{"compound": "the reaction Ru(acac)2(CO)2* → Ru(CH3C(O)CC(CH3)O)(acac)(CO)2* + H* on Al-terminated RuAl(100) precovered with 14.9 Al per nm²", "system": "1.61 nm² cell, acac: acetylacetonate", "method": "optB88-vdW//rev-vdW-DF2", "remark": "the same calculation in rev-vdW-DF2 missed its lab check on clean surfaces' barriers; the program warned about an electronic state; an adsorbed state may be short-lived; the layer is metastable", "energy barrier for the surface reaction from the adsorbed initial state [eV]": 1.67}
{"compound": "reaction AlH3(N(CH3)3)* → AlH2(N(CH3)3)* + H* on Al/Ni-terminated NiAl(110) precovered with 2.1 PF3 per nm²", "system": "periodic surface cell of 0.94 square nanometres", "method": "RPBE//rev-vdW-DF2", "energy barrier for the surface reaction from the adsorbed initial state [eV]": 0.14, "ETS − E(gas-phase reactant) [eV]": -0.83, "change in apparent activation energy relative to the clean surface, both measured from the gas phase [eV]": 0.12}
{"compound": "monoclinic hafnium oxide", "system": "Si-for-Hf substitution neighboring a Ti-for-Hf substitution, charge +1, spin 1/2, about C1 symmetry, nucleus: Ti with 6 O at 1.81 to 2.28 Å, part of the defect, 3.16 Å from the atom with the most spin", "method": "DD-PBE0 on HSE06 geometries", "remark": "not checked against measurements; a lower, rearranged state exists", "nuclear quadrupole coupling constant CQ of ⁴⁷Ti [MHz]": 32.8}
{"compound": "wurtzite GaN", "space_group": "P63mc", "system": "Mg on Ga's site next to a vacancy of N, net spin 1 μB at charge +1 and 0 μB at charge 0", "method": "HSE06 + one-dimensional multiphonon theory", "remark": "one charge is never the lowest (negative U); other routes probably dominate; such values missed their lab check badly, and real capture can be far faster", "direct multiphonon electron capture cross-section at room temperature, charge state +1 [cm²]": 3.2e-19, "direct multiphonon electron capture cross-section at 150 K, charge state +1 [cm²]": 1.3e-20, "direct multiphonon electron capture cross-section at 450 K, charge state +1 [cm²]": 4.3e-18, "electron capture coefficient Cn at room temperature by direct multiphonon capture, initial charge state +1 [cm³/s]": 8.5e-12, "Eσ for electron capture near 300 K, initial charge state q = +1 [eV]": 0.16}
{"compound": "gaseous Co(Me-amd)2", "system": "Me-amd: N,N'-dimethylacetamidinate", "method": "ωB97M-V//ωB97X-D3(BJ)", "energy of the S = 1/2 state relative to the S = 3/2 state [kJ/mol]": 30.2}
{"compound": "nitrogen dangling bond with three Ga neighbours plus an added H atom, near the interface of a Si3N4 on GaN(1-100) stack", "system": "0.8 Å deep in GaN, measured from interface 1", "method": "r2SCAN meta-GGA", "remark": "one site in one model; a lower structure may be missing; not checked against measurements", "Eb vs. free H atom (EF = Ec of GaN, > 0 if bound) [eV]": 3.42}
{"compound": "Si2Cl6 on Me-amd-precovered Ni/Si-terminated NiSi(111) (1.9 Me-amd/nm²)", "system": "1.54 nm² cell, Me-amd: N,N'-dimethylacetamidinate", "method": "optB88-vdW//rev-vdW-DF2", "remark": "the same calculation in rev-vdW-DF2 missed its lab check on clean surfaces; the search may have missed a lower arrangement of the layer; the clean surface's cell may differ in width", "ΔE_ads relative to the clean surface (positive = weaker adsorption) [eV]": -0.22}
{"compound": "rhombohedral lanthanum aluminate", "system": "Co-for-Al substitution, total magnetic moment 2 μB for q = 0 and 3 μB for q = -1, metastable configuration at q = 0", "method": "DD-r2SCAN", "remark": "a lower electronic state was found", "ΔQ (0/-1) [amu^½ Å]": 1.76, "maximum atomic displacement between charge states 0 and -1 [Å]": 0.14}